Computed values

compound & symmetry & system & method & remark & result \\
\hline
beta-Ga2O3 & C2/m & Y on Ga's site, octahedral Ga site, neutral & PBEsol (partly with r²SCAN force constants) + T-matrix & not checked against measurements & ν$_{res}$ for phonon scattering 2.2 THz \\
wurtzite AlN & P6$_{3}$mc, no. 186 & B at the N position ($\mathrm{B_{N}}$), charge state +4, off-site B (interstitial–vacancy-like), free-carrier scattering neglected, defect concentration 1×10²⁰ cm⁻³ & r²SCAN + T-matrix and Boltzmann transport & this method missed its lab check on dopants that give free carriers & mean inverse phonon lifetime at 2 THz from the defect mass difference alone 0.0015 ns⁻¹; mean inverse phonon lifetime at 3 THz from the defect mass difference alone 0.0076 ns⁻¹; mean inverse phonon lifetime at 4 THz from the defect mass difference alone 0.024 ns⁻¹; mean inverse phonon lifetime at 6 THz from the defect mass difference alone 0.13 ns⁻¹; mean inverse phonon lifetime at 8 THz from the defect mass difference alone 0.63 ns⁻¹; mean inverse phonon lifetime at 12 THz from the defect mass difference alone 0.42 ns⁻¹ \\
amorphous indium zinc oxide with an atomic In:Zn ratio of 1:1 & - & O atom (bonded to 2 In and 2 Zn; 2.33 Å from the defect) at interstitial H (charge +1; as a hydroxyl; nearest metals Zn at 2.5 Å, In at 2.6 Å, In at 2.6 Å, Zn at 2.6 Å and Zn at 2.9 Å) & LAK on r²SCAN geometries & such values missed their lab check; a learned potential made the glass; includes a lasting rearrangement of the glass & ¹⁷O quadrupole coupling constant (C_Q) 2.44 MHz \\
the gas-phase dissociative ionization e⁻ + InCl(NMe2) → In(NMe2)⁺ + Cl + 2 e⁻ & - & - & PBE0-D3(BJ)//ωB97X-D3(BJ) & not checked against measurements & 0 K thermochemical threshold energy 9.28 eV \\